Calculated properties

Compound, Space group, System, Theory, Remark, Result
Ni3Cu3Sn2, Pm, -, AM05, -, D(E) averaged from about 0.2 eV below to about 0.2 eV above EF 0.478 states/eV per atom
RbCu4S3, "P4/mmm, #123", shear strain of +3.6% between the [110] and [001] directions, PBE, -, D(E) averaged from about 0.2 eV below to about 0.2 eV above EF 0.518 states/eV per atom; strain energy 1.347 meV atom⁻¹; shear stress 0.659 GPa
CsCl-type MgLa, -, "-3% equibiaxial strain in (001), other strain components zero", PBE+D3(BJ), -, D(E) averaged from about 0.2 eV below to about 0.2 eV above EF 0.939 states/eV per atom; Fermi velocity averaged over the Fermi surface 4.124 10⁵ m/s; mean in-plane stress (negative in compression) -2.721 GPa
NaGaSeTe, P63mc, on the lattice of InGaSeTe, PBE+D3, -, D(E) averaged from about 0.2 eV below to about 0.2 eV above EF 0.967 states/eV per atom
HfRuSi, "P-62m, #189", -, revTPSS, -, D(E) averaged from about 0.2 eV below to about 0.2 eV above EF 0.429 states/eV per atom
WC-type MoC, -, -, MS2, -, D(E) averaged from about 0.2 eV below to about 0.2 eV above EF 0.199 states/eV per atom; Fermi velocity averaged over the Fermi surface 5.630 10⁵ m/s; orientationally averaged unscreened plasma frequency 4.072 eV; intraband plasma frequency ωp (E ∥ ab) 4.224 eV; ωp ∥ c 3.750 eV; (ρλ)_avg over directions 17.59 10⁻¹⁶ Ω m²
AuZn2, "Fm-3m, #225", -, PBEsol, -, D(E) averaged from about 0.2 eV below to about 0.2 eV above EF 0.357 states/eV per atom; Fermi velocity averaged over the Fermi surface 11.44 10⁵ m/s
HFeS2, "Cmcm, #63", -, LDA, doubtful, D(E) averaged from about 0.2 eV below to about 0.2 eV above EF 0.731 states/eV per atom
WMoGeSi3, "Amm2, #38", -1.5% strain applied along the [010] axis, optB88-vdW, doubtful, D(E) averaged from about 0.2 eV below to about 0.2 eV above EF 0.123 states/eV per atom
CsCl-type PdLi, -, -, r2SCAN, -, D(E) averaged from about 0.2 eV below to about 0.2 eV above EF 0.297 states/eV per atom; Fermi velocity averaged over the Fermi surface 8.301 10⁵ m/s
Zr2Al, I4/mcm, -, LDA, -, D(E) averaged from about 0.2 eV below to about 0.2 eV above EF 1.091 states/eV per atom
PbSiCSn, "Pmm2, #25", -, rev-vdW-DF2, -, D(E) averaged from about 0.2 eV below to about 0.2 eV above EF 0.271 states/eV per atom; Fermi velocity averaged over the Fermi surface 8.809 10⁵ m/s
shandite Co3In2S2, -, shear strain of +2.25% between the [0001] and [11-20] directions, PBEsol, -, D(E) averaged from about 0.2 eV below to about 0.2 eV above EF 0.717 states/eV per atom; strain energy 1.209 meV atom⁻¹; shear stress 1.144 GPa
TaW4Nb3, "Cmmm, #65", -, PW91, -, D(E) averaged from about 0.2 eV below to about 0.2 eV above EF 0.697 states/eV per atom
Ti5Te4, "I4/m, #87", -, LAK, -, D(E) averaged from about 0.2 eV below to about 0.2 eV above EF 0.700 states/eV per atom
TaGe, "R-3m, #166", -, LDA, -, D(E) averaged from about 0.2 eV below to about 0.2 eV above EF 0.736 states/eV per atom; Fermi velocity averaged over the Fermi surface 4.931 10⁵ m/s
In2Al2N3P, Pmm2, on the lattice of Ga2Al2N3P, MS2, -, D(E) averaged from about 0.2 eV below to about 0.2 eV above EF 0.052 states/eV per atom
WRuO4, "Cmmm, #65", under biaxial strain of -2% in the (010) plane, PBE, -, D(E) averaged from about 0.2 eV below to about 0.2 eV above EF 0.429 states/eV per atom; strain energy 18.25 meV atom⁻¹; mean in-plane stress (negative in compression) -14.03 GPa
MgGeSi2P4, I-4, -, LDA, -, D(E) averaged from about 0.2 eV below to about 0.2 eV above EF 0.224 states/eV per atom
HfTaNb2N4, "P2/m, #10", P = 5 GPa, SCAN, -, D(E) averaged from about 0.2 eV below to about 0.2 eV above EF 0.365 states/eV per atom
Ga2Se2Te, -, atomically thin sheet, PBEsol, -, D(E) averaged from about 0.2 eV below to about 0.2 eV above EF 0.263 states/eV per atom
InGaBi2, "P3m1, #156", -, r2SCAN, -, D(E) averaged from about 0.2 eV below to about 0.2 eV above EF 0.056 states/eV per atom
ZrWSe5, "I4mm, #107", P = 1.5 GPa, PBE, doubtful, D(E) averaged from about 0.2 eV below to about 0.2 eV above EF 0.549 states/eV per atom
Ti3PtSi4, "Pm, #6", -, PBE, -, D(E) averaged from about 0.2 eV below to about 0.2 eV above EF 0.631 states/eV per atom
HfTaNi6, P-6m2, +2% biaxial strain in the (11-20) plane, PW91, -, D(E) averaged from about 0.2 eV below to about 0.2 eV above EF 0.464 states/eV per atom
L12 AuAg3, -, -, LAK, -, D(E) averaged from about 0.2 eV below to about 0.2 eV above EF 0.276 states/eV per atom
PdNi3Si4, "Pm, #6", under biaxial strain of +2% in the (001) plane, PBE, -, D(E) averaged from about 0.2 eV below to about 0.2 eV above EF 0.261 states/eV per atom
Al2Ta, "P6/mmm, #191", -, PBEsol, -, D(E) averaged from about 0.2 eV below to about 0.2 eV above EF 0.647 states/eV per atom; Fermi velocity averaged over the Fermi surface 4.132 10⁵ m/s
Co2NiCu, "Pmm2, #25", under biaxial strain of -1.2% in the (001) plane, PBEsol, -, D(E) averaged from about 0.2 eV below to about 0.2 eV above EF 1.049 states/eV per atom; Fermi velocity averaged over the Fermi surface 2.544 10⁵ m/s; spin polarisation near the Fermi level -69.91 %; largest local spin magnetic moment μ_spin 1.604 μB; strain energy 3.545 meV atom⁻¹; mean in-plane stress (negative in compression) -4.488 GPa
rock-salt InN, Fm-3m, -, WC, doubtful, D(E) averaged from about 0.2 eV below to about 0.2 eV above EF 0.012 states/eV per atom
Cd2SSe, "P4/mmm, #123", P = 8 GPa, LDA, -, D(E) averaged from about 0.2 eV below to about 0.2 eV above EF 0.154 states/eV per atom; Fermi velocity averaged over the Fermi surface 4.213 10⁵ m/s
Ta3Cu, "Pm-3m, #221", -, PBEsol, -, D(E) averaged from about 0.2 eV below to about 0.2 eV above EF 1.117 states/eV per atom; Fermi velocity averaged over the Fermi surface 3.796 10⁵ m/s